First-principles data

Cd2Hg3S3Se2 [Imm2], (001) biaxial strain, ε_∥ = +2.4%, ε_⊥ = 0 by r2SCAN -> mean nearest-neighbour distance 2.623 Å, shortest Hg–neighbor distance in the first coordination shell 2.613 Å, distance from mercury to the furthest atom in its first coordination sphere 2.702 Å
Ti2TaCu3 [Pmmm] by MACE-MPA-0 (machine-learned potential) -> compression modulus 130 GPa
In2O [P63mc] by MS-PBEl -> formation energy from the elements -0.57 eV per atom
Ba2AgAs [Fm-3m] by BEEF-vdW -> CBM effective mass 0.14 mₑ
Ba2TiGeO6 [Fm-3m] by rigid-ion Morse (force field) -> aggregate compressional wave velocity V_P 6.724 km/s, speed of sound (shear waves, polycrystal) 3.731 km/s, θ_D from elastic constants 534.4 K
CsBe4P3 [P4/mmm], at 16 GPa by HISS -> computed lowest direct bandgap 1.355 eV
Cs2TiF6 [P-3m1] by optB88-vdW -> computed energy gap 4.87 eV
Au2CdSnTe4 [I-42m] by PBEsol -> elastic constant C33 60.15 GPa, elastic constant C44 20.26 GPa, VRH Poisson's ratio 0.372, aggregate compressional wave velocity V_P 3.083 km/s, speed of sound (shear waves, polycrystal) 1.390 km/s, θ_D from elastic constants 146.3 K